Simulation summary

HSE06 on r2SCAN geometries gives an O atom (bonded to 2 In and 2 Zn; 3.06 Å from the defect) at an O vacancy (charge 0; the missing O was bonded to 2 In and 2 Zn; nearest metals In at 1.2 Å, Zn at 2.0 Å, In at 2.5 Å, Zn at 2.7 Å and Zn at 3.6 Å) in amorphous oxide of In and Zn in the atomic ratio 1:5 (remark: such values missed their lab check; a learned potential made the glass; the sign means little, as η is near 1) a ¹⁷O quadrupole coupling constant (C_Q) of 1.99 MHz.
PBEsol at r2SCAN's lattice gives Zn_Ga–Si_Ga in monoclinic Ga2O3 (charge +1, at a 4-fold site of Ga, C1 symmetry, local vibrational mode: the 2nd highest of 4, mainly a stretch of O-Si) (remark: its lab check passed, but had no case like this) an ω_harm of 846 cm-1.
binary-encounter-Bethe (BEB) theory on G0W0 levels//ωB97X-D3(BJ) gives gaseous CoCl2Br (name: bromodichlorocobalt) (remark: not checked against measurements) a Maxwellian electron-impact ionization rate coefficient at Te = 2 eV of 2.5e-16 m³/s, a Maxwellian electron-impact ionization rate coefficient at Te = 3 eV of 2.5e-15 m³/s, a Maxwellian electron-impact ionization rate coefficient at Te = 5 eV of 1.8e-14 m³/s and a Maxwellian electron-impact ionization rate coefficient at Te = 10 eV of 9.4e-14 m³/s.
HSE06 on r2SCAN+rVV10 geometries predicts that rock salt-type Zn0.67Mg0.33O:Ca (4.17% of cations) (stress-free, one quasi-random Zn30Mg16Ca2O48 cell) (remark: the same calculation in r2SCAN+rVV10 missed its lab check) has an energy difference from the wurtzite phase, E − E_wurtzite of 100.4 meV per formula unit.
DD-r2SCAN gives N_Si–B_Si in Si-I (net spin 0 μB at charge 0 and 1 μB at charge -1) (remark: such barriers missed their lab check, and real ones can be far lower) an electron capture barrier Eb (classical, CCD, initial charge state q = 0) of 0.36 eV, a Marcus barrier for electron capture in charge state 0 of 0.12 eV and a Marcus barrier for hole capture in charge state -1 of 2.18 eV.
LAK ΔSCF on r2SCAN geometries predicts that a Zn atom (with a share of the trapped electrons; neighbours O at 1.99, 2.00 and 2.12 Å; nearest metal Ga at 2.43 Å; 2.71 Å from the defect) at interstitial H (charge -1; as a hydroxyl; nearest metals Zn at 2.4 Å, Zn at 2.6 Å, Zn at 2.7 Å, Zn at 2.7 Å and Zn at 2.7 Å) in amorphous oxide of Ga and Zn in the atomic ratio 1:5 (remark: not checked against measurements; a learned potential made the glass; metals trap two of the electrons, and in HSE06 such forms are almost never as stable as charge +1; includes a lasting rearrangement of the glass; without the cell's charged background, about 0.2 eV higher per unit of positive charge) has a zinc 2p core-level binding energy minus its mean value in the film without defects of -0.12 eV.
r2SCAN+rVV10 predicts that ZrO2 (polar orthorhombic Pca2₁) doped with Ho on 6.25% of the cation sublattice and charge-balanced by vacancies on 1.56% of O sites (stress-free, one quasi-random Zr30Ho2O63 cell, uniform polarization reversal with oxygen crossing the cation planes, through Pbcm) (remark: not checked against measurements) has an energy barrier to polarisation reversal, ΔEb of 132.4 meV per formula unit, an energy difference between the reversed and initial states at fixed dopant positions of 2.4 meV per formula unit and a spontaneous polarization Ps (half the switched charge along c) of 66.5 μC cm⁻².
rev-vdW-DF2 predicts that an ordered monolayer of the silanetriol C4H12O3Si (O-H* + R-Si(OH)3 → O-Si(OH)2R* + H2O, R = butyl) on hydroxylated α-Al2O3(1-102) with terminal and bridging OH densities of 4.1 and 4.1 nm⁻² respectively (4.11 molecules per nm², 1 per cell) (remark: this kind of calculation missed its lab check; such changes were mostly too negative; the silanes aren't cross-linked) has a work function shift ΔΦ on coating (vacuum-level step, excluding band bending) of -0.02 eV.
HSE06 predicts that H interstitial close to the Si(001)/Si2N2O interface (8.4 Å into the Si from interface 1, bonded to 2 Si at charge +1, bonded to 1 Si at charge -1) (remark: one site in one model) has a total spin magnetization in charge state +1 of 0.00 μB, a d(H–Si), shortest bond of the H atom, q = +1 of 1.596 Å and an IAO charge on the hydrogen atom (q = +1) of -0.12 e.
r²SCAN predicts that rock salt GaN with Mg on 4.17% of the cation sites and Sn on 4.17% of the cation sites (stress-free, one quasi-random Ga44Mg2Sn2N48 cell) (remark: the same calculation in r2SCAN+rVV10 missed its lab check) has an energy difference from the wurtzite phase, E − E_wurtzite of 863.3 meV per formula unit.
rev-vdW-DF2 predicts that Sn_4 on β-Si3N4(10-10) (4.5 NH2 nm⁻² and 4.5 NH nm⁻²) (lowest form found, unreacted with the surface) (remark: the same calculation in r2SCAN+rVV10 missed its lab check; may include a change of the surface itself; the program warned about an electronic state) has an energy released per atom on forming the adsorbed cluster from free gas-phase atoms (positive if exothermic) of 2.62 eV.
r2SCAN+rVV10 predicts that the reaction Sn-O + H2O → Sn-OH + H-O of one molecule with one Sn-O bond in amorphous phase of ZnSnO3 (at one 2.29 Å bond picked for a low product, with the attacked Sn bonded to 6 O, and the leaving O to 2 Zn and 2 Sn at angles of 97°, 102° and 133° to the bond, with the molecule beside it, before it reacts) (remark: a learned potential made the glass) has an interatomic distance from the attacked Sn center to the leaving-group O of 2.21 Å, a distance from the molecule-derived O to the attacked Sn site of 2.50 Å, an interatomic distance between the reacting molecule's O and the migrating H of 0.99 Å and an O···H distance (leaving atom to transferred atom) of 3.36 Å.
PBEsol on rescaled r2SCAN geometries gives an extra O atom in amorphous Ti60Ni40 (in one cell, at the highest saddle of the easiest endless path, with nearby atoms Ti 1.90, Ni 1.97, Ti 1.99, Ti 2.07 Å away, without zero-point energy) (remark: not checked against measurements; for H in metallic glasses such barriers are mostly above the measured ones; a learned potential made the glass) an activation energy Qp for permeation from gaseous triplet O2 on a per-atom basis of -3.34 eV and an activation energy of the diffusion coefficient of 2.46 eV.
ωB97M-V/SMD//B3LYP-D4 predicts that neutral hydrolysis in water of the Si–C linkage in SiF3–CH2NH2 (cluster model of a low-k film as made or after plasma exposure) (3 further explicit waters, in pure water, associative path) (remark: this method missed its lab check) has a maximum Gibbs energy rise from the reactants or any minimum to a later transition state at 25 °C of 134.2 kJ mol⁻¹ and a log10 of the pseudo-first-order Eyring rate constant per bond in s⁻¹ at 25 °C in pure water of -10.7.
r²SCAN predicts that V_O–B_Mg in MgO in Fm-3m (charge +1, Cs symmetry, local vibrational mode: the 2nd highest of 2) (remark: its lab check passed, but had no case like this) has a ¹¹B→¹⁰B isotope shift of the harmonic frequency for the defect's B atom of 25.7 cm-1.
harmonic transition-state theory on rev-vdW-DF2 predicts that AlClI* → AlI* + Cl* on Al/Cu-terminated η2-CuAl(001) (axes b < c < a) (remark: this method missed its lab check on barriers) has a log10(kf/s⁻¹) at 200 °C of 8.5, a log10(kf/s⁻¹) at 300 °C of 9.3, a log10(kf/s⁻¹) at 400 °C of 9.8 and a log₁₀(k_−1/s⁻¹), reverse step, per site with θ = 1 for each reacting adsorbate, T = 300 °C of 8.3.
HISS gives a H_i center in zircon (ZrSiO4) (net spin 0 μB at charge +1 and 1 μB at charge 0) (remark: one charge is never the lowest (negative U); such values missed their lab check) a vertical PL energy, conduction band electron captured by the defect at q = +1 of 0.08 eV, an E_opt (vertical), electron photoionization to the conduction band from charge 0 of 2.03 eV, a photon energy of vertical emission on hole capture at charge 0, if radiative of 5.39 eV and a vertical photoionization energy for hole emission from charge state +1 of 7.34 eV.
rev-vdW-DF2 gives the reaction Cu(iPr-amd)* → Cu* + iPr-amd* on Al/Cu-terminated θ-CuAl2(101) (iPr-amd: N,N'-diisopropylacetamidinate) (remark: the saddle has no imaginary mode on a rigid slab) a d(Cu–N) at the transition state for the bond being cleaved of 2.70 Å, a net QTAIM charge on the adsorbate in the transition state of -1.95 e and a zero-point vibrational energy correction to the forward reaction barrier of -0.03 eV.
HSE06 (relaxed in HSE06) gives F_O in amorphous In-Ga-Zn-O (In:Ga:Zn = 5:1:6) (at an O site originally bonded to Ga at 1.87 Å, Zn at 2.02 Å, Zn at 2.10 Å, Zn at 2.14 Å) (remark: a learned potential made the glass; not checked against measurements; one site in one model; one of its charges may have a lower form; may include the glass's own relaxation; includes a lasting rearrangement of the glass) a trap depth Ec − Et (+/-) of -0.79 eV.
HSE06 ΔSCF on r2SCAN+rVV10 geometries predicts that a surface Ge atom (bonded to 3 Ge, and to S of the adsorbate; 0.5 Å below the adsorbate-free surface's top heavy atom) beside the adsorbed product of the step H2S → SH* + H* (H2S dissociates at a bond to H) on p(2×2) asymmetric-dimer reconstruction of clean Ge(100) (coverage 0.78 per nm²) (remark: its lab check passed, but had no case like this; a 3p hole stands in for the 3d one; the product may have lower forms) has a Ge 3d5/2 binding energy (referenced to the vacuum level of the adsorbate-free surface, calibrated to one measured line) of 34.06 eV and a Ge 3d5/2 relative binding energy (substrate line set to zero) of 0.24 eV.
G0W0@ωB97X-D3(BJ)//ωB97X-D3(BJ) gives gaseous SiEtCl3 (name: trichloro(ethyl)silane) a binding energy of occupied level 7, counted from the highest, with levels of like energy grouped of 13.8 eV, a binding energy of occupied level 8, counted from the highest, with levels of like energy grouped of 14.6 eV, a binding energy of occupied level 9, counted from the highest, with levels of like energy grouped of 15.5 eV, a binding energy of occupied level 10, counted from the highest, with levels of like energy grouped of 16.2 eV and a binding energy of occupied level 11, counted from the highest, with levels of like energy grouped of 17.6 eV.
ωB97M-V/SMD//B3LYP-D4 gives the SiH(CH3)2-OSiH3 cluster (model of a silylated oxide or low-k film) undergoing Si-O bond scission by water in aqueous solution (3 further explicit waters, in pure water, direct path with no adduct) (remark: this method missed its lab check; the change with temperature is unreliable) a maximum Gibbs energy rise from the reactants or any minimum to a later transition state at 80 °C of 130.9 kJ mol⁻¹, a log10 of the pseudo-first-order Eyring rate constant per bond in s⁻¹ at 80 °C in pure water of -6.5, a maximum Gibbs energy rise from the reactants or any minimum to a later transition state at 160 °C of 145.7 kJ mol⁻¹ and a log10 of the pseudo-first-order Eyring rate constant per bond in s⁻¹ at 160 °C in pure water of -4.6.
r2SCAN ΔSCF on r2SCAN+rVV10 geometries gives a surface Ti atom (bonded to 6 O; 1.5 Å below the adsorbate-free surface's top heavy atom) beside the adsorbed product of the step O-H* + Ti(OMe)4 → O-Ti(OMe)3* + MeOH on hydroxylated anatase TiO2(001), with 4.7 terminal OH per nm² (coverage 0.78 per nm²) (remark: its lab check passed, but had no case like this; the real surface's full reconstruction is left out; the product may have lower forms; less sure, as electrons probably drifted into a level that the hole pulls down; less sure for a transition metal in a compound) a Ti 2p3/2 relative binding energy (substrate line set to zero) of 0.03 eV and a final-state (screening) contribution to the Ti 2p3/2 binding energy shift from the substrate line of 0.17 eV.
r2SCAN+rVV10 predicts that a single Si atom on free-standing single-layer 1H-WS2 with a monovacancy in the upper S plane (where it lands from above) has a height above the mid-plane of the sheet of 1.64 Å, a Bader effective charge of Si of 0.19 e, a μ_Si (PAW sphere) of 0.34 μB, a distance from the guest Si to the nearest W atom in the sheet of 2.46 Å, a greatest distance by which a membrane atom is displaced of 0.16 Å and a net spin moment of 2 μB.
r²SCAN gives a Zn atom (bonded to 4 O and 1 H; to 4 O without the defect; 1.71 Å from the defect) at an O vacancy with one H 2.1 Å away (charge -1; as H on metal; the missing O was bonded to 2 In and 2 Zn; the metals nearest to the vacant site are Zn at 1.7 Å, In at 2.0 Å, Zn at 2.3 Å, In at 2.6 Å and Zn at 2.6 Å) in amorphous oxide of In and Zn in the atomic ratio 1:3 (remark: not checked against measurements; a learned potential made the glass; it may ionize in a larger cell; metals trap two of the electrons, and in HSE06 such forms are almost never as stable as charge +1; without the cell's charged background, about 0.2 eV higher per unit of positive charge; with the core hole its sign may differ) a Zn 1s XPS binding energy shift (initial-state approximation) referenced to the mean of all Zn sites in the defect-free film of 0.08 eV and an initial-state Zn 1s core-level shift (CLS) from the same atom's binding energy in the pristine structure of 0.03 eV.
ωB97X-D3(BJ) predicts that the reactant complex of the gas-phase ligand exchange WBr5 + SiH3N(CH3)2 → W(N(CH3)2)Br4 + SiH3Br (doublet) has an entropy change from the isolated reactants at 298 K and 1 bar of -207.1 J/(mol K), a net Hirshfeld charge on the first reactant moiety of -0.14 e and a total spin population on the atoms of the first reactant of 0.98.
r2SCAN ΔSCF predicts that an In atom (neighbours O at 2.04, 2.11, 2.23 and 2.25 Å; H at 1.89 Å; nearest metal In at 3.08 Å; 1.89 Å from the defect) at interstitial H (charge -1; as H on metal; nearest metals In at 1.9 Å, In at 2.0 Å, In at 2.9 Å, Zn at 3.1 Å and Zn at 3.4 Å) in amorphous oxide of In and Zn in the atomic ratio 5:1 (remark: not checked against measurements; a learned potential made the glass; usually not the lowest form at this charge; without the cell's charged background, about 0.2 eV higher per unit of positive charge) has an indium 3d core-level binding energy minus its mean value in the film without defects of 0.13 eV.
ωB97X-D3(BJ) predicts that the transition state of the gas-phase protolysis MoHCp(CO)3 + N2H4 → Mo(NH2NH)Cp(CO)3 + H2 (singlet path) has a forming H-H bond distance of 0.93 Å and a MBO of the forming H–H bond of 0.52.
PBE0-D3(BJ)/SMD//B3LYP-D4 gives the aqueous cleavage of the Si-C bond of Si(OH)-CH2 at a corner of the cage Si4(CH2)6, whose other corners bear H (a cluster model of SiC) by OH⁻ (3 further explicit waters, etchant at 1 mol/L, associative path) (remark: this method missed its lab check) a Gibbs free energy of the reactant complex relative to the separated reactants at 25 °C of -0.2 kJ mol⁻¹, a Gibbs energy of activation Δ‡G for TS1 measured from the isolated reactants (formation of the Si-O bond, 25 °C) of 94.6 kJ mol⁻¹, a Gibbs free energy of the intermediate (adduct) relative to the separated reactants at 25 °C of 87.0 kJ mol⁻¹, a G(TS2) − ΣG(isolated reactants) for Si–C bond breaking with H transfer at 25 °C of 132.6 kJ mol⁻¹ and a G(product complex) − G(separated reactants) at 25 °C of -59.7 kJ mol⁻¹.
r²SCAN gives a self-supporting film (orientation (112), thickness 1.22 nm) of Pt2Si in I4/mmm (6 atomic layers, 300 K, current along [11-1], by projection on atomic spheres) a fraction of the ballistic conductance carried by layer 1 from the top (Pt/Si) of 20.2 %, a fraction of the ballistic conductance carried by layer 2 from the top (Pt/Si) of 14.9 % and a fraction of the ballistic conductance carried by layer 3 from the top (Pt/Si) of 14.8 %.
ωB97M-V/SMD//B3LYP-D4 with 12 explicit outer waters predicts that the [Co(C7H6N2)(OH)(H2O)3]⁺ cation in water (trigonal bipyramidal, quartet, ligand bound by 1 ring N, protonated at ring N; ligand, in any protonation state: benzimidazole) has a net intrinsic atomic orbital charge of the outer-sphere water molecules of 0.16 e.
rev-vdW-DF2 gives CCHCHCHC adsorbed on CsCl-type RuSi(110), Ru/Si termination, Si precoverage 14.4 nm⁻² (0.97 nm² cell) (remark: the surface itself rearranges) a minimum adsorbate–surface C–Si distance of 1.84 Å, a maximum C-C bond length within the adsorbate of 1.47 Å and a longest C–H bond in the adsorbed species of 1.10 Å.